Calculated properties

intermetallic TiRuCu4 in F-43m, No. 216; PET-MAD-S 1.6 (machine-learned potential); lowest optical-branch frequency at the BZ center (negative for an imaginary mode) 108.5 cm⁻¹